Simulation summary

With PBE+D3, we obtain for the (112̄0) surface of AgAuCuSn in P3m1 (6.3 Å film) a work function Φ of 4.36 eV.

Calculations on the (3 1 1) surface of Mo (5.7 Å film) with DFT-PBEsol yield a work function Φ of 4.05 eV. In experiments on Mo (Im-3m), the work function is 4.29 eV (thermionic emission).